First-principles data

With r2SCAN+D4, we obtain for CS₁₄ (R-3m) (at 6 GPa) a directionally averaged hole effective mass (harmonic mean) of 1.633 mₑ. With GLLB-SC, we obtain for VInO₄ (I4₁/a) a directionally averaged hole effective mass (harmonic mean) of 2.037 mₑ.